DFT results

Pt2Nb (space group Immm, orthorhombic) | LDA (VWN) | calculated band-gap energy 0.00 eV
PdNiCo4Zr4 (space group Pmmn, orthorhombic), superlattice period 2 + 2 | DFT (PBEsol) | calculated band-gap energy 0.00 eV
Ru6Co4CuNi (space group P3m1), 1 + 1 superlattice | HSE06 hybrid DFT | calculated band-gap energy 0.00 eV
Zn2YLaAs2O2 (space group P4mm, tetragonal), superlattice period 1 + 1 | r2SCAN meta-GGA | calculated band-gap energy 1.15 eV
Fe3CoPd2 (space group P2/m) | r2SCAN meta-GGA | calculated band-gap energy 0.00 eV
Al2SeSBrCl (space group Pm), 1 + 1 superlattice | GW (G0W0 from HSE06) | calculated band-gap energy 4.74 eV
Zn2Cs2AsP (space group P-6m2, hexagonal), superlattice period 1 + 1 | r2SCANh | calculated band-gap energy 1.06 eV
BaSrCaSnO (space group Pmmm), 1 + 1 superlattice | DFT-LDA | calculated band-gap energy 0.00 eV
Sn2Mg2Pb2Te3Se3 (space group Pc, monoclinic), superlattice period 2 + 2 | rMS-RPBEl | calculated band-gap energy 0.34 eV
NbWSe4 (space group P-6m2, hexagonal) | r2SCAN+D3(BJ) | calculated band-gap energy 0.00 eV
cadmium silicon phosphide chalcopyrite | DFT-LDA | calculated band-gap energy 1.25 eV [measured: band gap = 2.2 eV (chalcopyrite, 0 K)]
YCoFeSiGe (space group P-4m2), 1 + 1 superlattice | DFT (PBEsol) | calculated band-gap energy 0.00 eV